According to r²SCAN, the (310) face of Ti<sub>2</sub>ScO<sub>5</sub> [C2/c, #15] has a workfunction of 3.58 eV.
When Pt2Si (I4/mmm) is measured, the formation enthalpy is -213.4 kJ/mol. According to the RPA on formation and cohesion (on r2SCAN's orbitals), α-diplatinum silicide has an ACFDT-RPA formation energy of -0.66 eV atom⁻¹ and a RPA atomization energy per atom of 5.87 eV atom⁻¹.
According to r2SCAN+rVV10, K2AgRhBr6 [P-3m1] has an atomic volume of 30.4 A^3/atom.
At the r2SCAN, with independent particles level, Sc2Zr3Ge4 [Pnma] (gap: HSE06, wavelength: 365, period: 100, width: 30, height: 150) shows a real part of the film's complex refractive index at 365 nm of 2.75 and a film k at 365 nm of 2.24.
According to ensemble Monte Carlo (on r2SCAN's valleys corrected by HSE06), wurtzite zinc(II) selenide has a transient electron drift velocity averaged over the initial 50 nm at 100 kV/cm of 3.52 10⁷ cm/s and an electron drift velocity v<sub>d</sub> at E = 100 kV/cm of 0.86 10⁷ cm/s.
According to r²SCAN, CoY<sub>2</sub>Si<sub>2</sub> [C2/m, #12] has a crystal density of 5.15 g cm⁻³, an energy relative to the most stable decomposition products of 19 meV atom⁻¹, an atomisation energy per atom of 5.23 eV atom⁻¹ and a total DOS at the Fermi energy of 0.56 per eV per atom.
According to r²SCAN, BeHg<sub>3</sub>Se<sub>4</sub> [P-43m, #215] has a lattice thermal conductivity along the a axis at room temperature from the Boltzmann transport equation with r2SCAN of 0.86 W/mK, a r2SCAN lattice thermal conductivity κ<sub>L</sub> in the b direction at room temperature from the phonon Boltzmann equation of 0.86 W/mK, a c-axis lattice thermal conductivity at room temperature from the Boltzmann transport equation with r2SCAN of 0.86 W/mK, a cutoff MFP giving half of the total lattice thermal conductivity at room temperature by the BTE with the r2SCAN meta-GGA of 33.9 nm, an isotropic average of the lattice thermal conductivity tensor at room temperature without isotopic disorder (phonon Boltzmann equation, r2SCAN meta-GGA) of 0.86 W/mK and a fractional four-phonon contribution to the inverse lifetime of heat-carrying phonons at room temperature from Boltzmann transport theory at the r2SCAN level of 37.4 %.
At the r2SCAN+U level, V<sub>4</sub>FeCuO<sub>12</sub> [C2, #5] shows an enthalpy of formation of -2.08 eV atom⁻¹.
According to HSE, Al<sub>2</sub>SiTe [Pna2<sub>1</sub>, #33] has a theoretical smallest direct gap of 1.63 eV.
According to r²SCAN, Ru<sub>6</sub>ScP<sub>4</sub> [P-6m2, #187] has an enthalpy of formation of -0.79 eV atom⁻¹.
According to r2SCAN+rVV10, without spin-orbit coupling, over all directions, BeY<sub>2</sub>O<sub>4</sub> [Pnma, #62] has an effective mass of electrons of 0.54 m₀.
According to r2SCAN+rVV10, SnIn<sub>2</sub>Te [I-42d, #122] has a G of 17 GPa and a Young's modulus of elasticity of 44 GPa.
According to r2SCAN, with independent particles, BiGdNa [I4/mmm, #139] has a film k at 193 nm of 1.75 and a real part of the film's complex refractive index at 193 nm of 0.97.
At the r²SCAN level, the (001) surface of Tb2SnSe4 [P2/m] shows a surface energy per unit area of 0.11 J/m2.
According to HSE, RbMgBO3 [P213] has a net magnetic moment μ of 0.00 Bohr magnetons per atom.
At the rev-vdW-DF2 level, Ga<sub>5</sub>As<sub>3</sub>Te<sub>3</sub> [Cm, #8] shows a crystal density of 5.37 g cm⁻³ and an energy relative to the most stable decomposition products of 17 meV atom⁻¹.
At the r²SCAN level, Al<sub>3</sub>Co<sub>4</sub>Fe [P4/mmm, #123] shows a crystal density of 6.79 g cm⁻³, an energy relative to the most stable decomposition products of 21 meV atom⁻¹, an atomisation energy per atom of 4.74 eV atom⁻¹ and a total DOS at the Fermi energy of 0.23 per eV per atom.
According to r²SCAN, the (01-12) face of Co<sub>2</sub>Fe<sub>7</sub> [P-3m1, #164] has a surface energy per unit area of 2.71 J/m2.
At the r²SCAN level, the (150) surface of Fe3Al2Si4 [Cmcm] (no spin) shows a workfunction of 4.76 eV.
According to r2SCAN+U, WVMg<sub>2</sub>O<sub>6</sub> [P1, #1] has a net magnetic moment μ of 0.30 Bohr magnetons per atom.
According to r2SCAN, with HSE06's ε∞, FeCaOSe [Pnma, #62] has a total (electronic + ionic) dielectric constant of 10.1.
At the r²SCAN level, Ti6AuIn [Pm-3] shows a net magnetic moment μ of 0.00 Bohr magnetons per atom.
According to r²SCAN, HfFeAl [Cmcm] has a largest atomic magnetic moment of 2.40 μB, a magnetisation μ<sub>0M</sub> of 0.00 T, an abs(P(E<sub>F</sub>)) of 0.00 % and an energy change from FM to the most stable non-FM ordering of -12 meV per magnetic atom.
At the r²SCAN level, NiBi<sub>2</sub>O<sub>6</sub> [P4<sub>2</sub>/mnm, #136] shows an atomic volume of 12.5 A^3/atom.